Computed values

We ran r²SCAN+D3(BJ) on a substitutional O impurity at the N site (O_N) (site 3 of 7) in Sc₄In₃N₇ (Imm2) (1 in 14) (remark: doubtful) and found that its net spin magnetisation per cell is 0.125 Bohr magnetons and its largest on-site spin moment is 0.015 Bohr magnetons. When a substitutional Br impurity at the Te site (Br_Te) in AuCu₂GeTe₄ (I4̄2m) (1 in 16) is calculated with r2SCAN, the substitutional energy is -0.23 eV. We ran PET-OMat-S (machine-learned potential) on LaPd₄AlIn (I4̄m2) and found that its V/N is 18.7 Å^3/atom. We ran r2SCAN on a neutral La interstitial in La2NiAg (P21/m) (32-atom cell) and found that its density of states within about 0.4 eV of the Fermi energy is 0.839 states/eV per atom. When a sheet of HgB2C8N8 (P-3m1) (1 layer) is calculated with HSE06+D3, the mean nearest-neighbor separation is 1.259 Å, the thickness d from the bottommost to the topmost atom is 10.12 Å and the unit-cell parameter a is 7.834 Å. We ran optB88-vdW on a neutral vacancy on the Y sublattice (V_Y) (next to 1 Ir and 5 Te) in Y₄IrTe₃ (Cmmm) (32-atom cell) and found that its density of states within about 0.4 eV of the Fermi energy is 0.580 states/eV per atom. When the (110) RuCoCuAl surface (F4̄3m) (6.1 Å film) is calculated with PBEsol (remark: doubtful: the cell's symmetry or starting geometry may have kept it from a lower structure), the γ_surf is 2.26 J m-2. We ran PBEsol on the (110) surface of Fe3Co2Ni (P4mm) (3.5 Å film) and found that its γ_surf is 2.72 J m-2. We ran r2SCAN on Hf₅TiC₆ (P4/mmm) and found that its density of states within about 0.4 eV of the Fermi energy is 0.129 states/eV per atom. We ran HSE06 on a neutral Ir vacancy (next to 3 Bi and 6 Y) in YIrBi (P31m) (27-atom cell, from the pure elements) (remark: doubtful: it includes the strain energy of another functional's geometry) and found that its ΔEf is 0.53 eV. We ran r2SCAN on neutral interstitial N (Nᵢ) in Ti₂In₂N (R3̄m) (35-atom cell) and found that its maximum host-atom displacement Δr_max is 0.267 Å. When the (100) surface of YNiCuSi2 (I-4m2) (7.9 Å film) is calculated with r2SCAN, the density of states within about 0.2 eV of the Fermi energy is 0.600 states/eV per atom. When La₂SbTe₃ (P4/nmm) is calculated with MACE-MPA-0 (machine-learned potential), the lowest zone-center optical phonon frequency (negative if imaginary) is -71.45 cm^-1. We ran r2SCAN on CaHfN2 (R-3m) and found that its C44 is 124.7 GPa, its Poisson's ratio (Voigt–Reuss–Hill average) is 0.193, its polycrystalline longitudinal sound velocity is 6.893 km s⁻¹, its polycrystalline transverse sound velocity is 4.253 km s⁻¹ and its Debye temperature (elastic) is 594.5 K. We ran LDA on Zn₂AlInN₂O₂ (Pc) and found that its V/N is 11.9 Å^3/atom. When MnGa₂ (P4/mmm) is calculated with r2SCAN, the unit-cell parameter a is 4.318 Å and the unit-cell edge length c is 2.622 Å. We ran PET-OMAD-S (machine-learned potential) on NbPt₂Pd₆ (C2/m) and found that its bulk modulus is 211 GPa. When Sb substituting for Se (next to 4 Hg) in MgHg3Se2Te2 (Pmm2) (1 in 8) is calculated with rev-vdW-DF2 (remark: doubtful: it includes the strain energy of another functional's geometry), the substitutional energy is 1.14 eV. We ran PBEsol on SrYZn₂Ga₂ (P3̄m1) and found that its bulk modulus is 57 GPa. When a substitutional Cl impurity at the O site (Cl_O) (5-fold site) in Ba₂CuWO₆ (I4/mmm) (1 in 24) is calculated with PBE0, the computed occupied-unoccupied gap is 0.000 eV, the net spin magnetisation per cell is 3 Bohr magnetons and the largest on-site spin moment is 0.781 Bohr magnetons. When Zr₂Nb₂CN₃ (R3m) is calculated with SevenNet-0 (machine-learned potential), the heat of formation is -1.19 eV per atom. When neutral interstitial Ga (Gaᵢ) in GaAl₃As₂Sb₂ (P4̄m2) (32-atom cell) is calculated with r2SCAN, the maximum host-atom displacement Δr_max is 0.158 Å. When CaTaN₂ (R3̄m) is calculated with PBEsol, the bulk modulus is 214 GPa. We ran HSE06 on a substitutional Co impurity at the Fe site (Co_Fe) in LaFeSn₃ (I4mm) (1 in 5) and found that its substitutional energy is -1.51 eV.